First-principles data

Q: What does DFT (r2SCAN) give for a (10-10) slab of WCo3 (space group P-6m2) (top layer WCo, then 2 Co)?
A: The WF is 4.57 eV.

Task: estimate the hybrid DFT (HSE06) result for a defect pair of phosphorus substituting for germanium and silicon substituting for germanium in α-quartz germanium(IV) oxide (space group P3121) (remark: shallow levels aren't counted).
Answer: highest stable charge state q_max 1 e

Q: What does DFT (r2SCAN) give for a (100) slab of plutonium(III) oxyfluoride (space group P4/nmm) (top layer PuOF, then PuOF)?
A: The shift of the outer Pu atoms toward the vacuum, relative to the slab midplane is -0.18 Å, the shift of the outer O atoms toward the vacuum, relative to the slab midplane is -0.06 Å and the shift of the outer F atoms toward the vacuum, relative to the slab midplane is -0.17 Å.

Task: estimate the r²SCAN with HSE06 band edges result for Li on Zn's site in ZnGa3ON3 (space group P1) (site 1a at 0.16 0.82 0.25) (remark: further charges may be stable).
Answer: number of unpaired electrons (q = 0) 1 and number of unpaired electrons (q = -1) 0.00

Q: What does r²SCAN with HSE06 band edges give for silicon substituting for boron in magnesium boronitride (space group P4/mmm) (in the growth that favours it most) (remark: further charges may be stable)?
A: The ΔEf(q = -1) with the Fermi energy at the VBM is 3.43 eV, the ΔEf(q = -2) with the Fermi energy at the VBM is 4.51 eV and the ΔEf(q = -3) with the Fermi energy at the VBM is 6.34 eV.

Task: estimate the r²SCAN+rVV10 result for Sr6IrPt (space group Amm2).
Answer: minimum strontium–iridium bond distance d_min 3.00 Å and minimum strontium–platinum bond distance d_min 3.05 Å

Q: What does hybrid DFT (HSE06) give for a defect pair of nitrogen substituting for oxygen and yttrium substituting for zirconium in zircon-type ZrSiO4?
A: The ε(-/0) − Ev is 1.98 eV, the Ec − ε(-/0) is 4.47 eV, the ε(2-/-) − Ev is 2.96 eV and the Ec − ε(2-/-) is 3.49 eV.

Q: What does DFT (r2SCAN) give for hole self-trapping in Al6Ge5 (space group R-3c) (remark: no self-trapped carrier was found)?
A: The trapping energy is 0.00 eV.

Task: estimate the r²SCAN with HSE06 band edges result for a hydrogen interstitial in Li8TaNb7O24 (space group R3) (in the growth that favours it most).
Answer: energy of defect formation with the Fermi level at the gap centre -0.05 eV

Task: estimate the r²SCAN with HSE06 band edges result for Li on Al's site in Li3AlN2 (space group Ia-3) (in the growth that favours it most).
Answer: energy of defect formation with the Fermi level at the gap centre 1.56 eV

Q: What does DFT (r2SCAN) give for a (101) slab of PrRh2P2 (space group P4/nmm) (top layer P, then Rh)?
A: The shift of the outer P atoms toward the vacuum, relative to the slab midplane is -0.32 Å.

Task: estimate the DFT (r2SCAN) result for Bi2FeO6 (space group P42/mnm).
Answer: DOS at EF with SOC 0.23 per eV per atom